Calculated properties

Formula; Space group; System; Functional; Remark; Seebeck coefficient at 600 K (doping 1e+18 per cm³) [μV/K]; Seebeck coefficient at 600 K (doping 1e+19 per cm³) [μV/K]; Seebeck coefficient at 600 K (doping 1e+20 per cm³) [μV/K]
BaMgAs2; Fmm2; electrons; r²SCAN+SOC; The undoped crystal's own electrons and holes change the coefficient by 10 μV/K or more up to 10¹⁹ per cm³ at 300 K, up to 10¹⁹ at 600 K and up to 10²⁰ at 900 K, and the second set's often at heavier doping and lower temperature too. Those values hang on the gap, and on giving electrons and holes the same relaxation time. r2SCAN usually makes a gap too narrow. HSE06 gives these bands a gap of 0.12 eV; -99; -98; -80